Computed values

At the HSE06 hybrid DFT level, O vacancy close to the GaN(0001)/Al2O3 interface (a-Al2O3/GaN(000-1) N-face, interface 2, 3.2 Å into the a-Al2O3, site bonded to 3 Al) (remark: one site in one model; the glass itself may hold the carrier; includes a wider rearrangement of the stack; not converged with the cell's size; a lower structure may be missing; this method missed its lab check) shows a +2/+1 trap level above the GaN valence band edge of 2.79 eV, an energy from the +2/+1 defect transition level up to the GaN CBM of 0.42 eV, a (+2/+1) charge transition level above the VBM of amorphous Al2O3 of 3.90 eV and a conduction band minimum of amorphous Al2O3 minus the (+2/+1) charge transition level of 1.54 eV.
According to HSE06 hybrid DFT, O vacancy close to the GaN(1-100)/SiO2 interface (within a-SiO2, 2.2 Å beyond interface 2, first shell of 2 Si) (remark: one site in one model; this method missed its lab check) has a +2/0 trap level above the GaN valence band edge of 0.94 eV, an energy from the +2/0 defect transition level up to the GaN CBM of 2.27 eV, a (+2/0) charge transition level above the VBM of amorphous SiO2 of 2.15 eV and a conduction band minimum of amorphous SiO2 minus the (+2/0) charge transition level of 5.33 eV.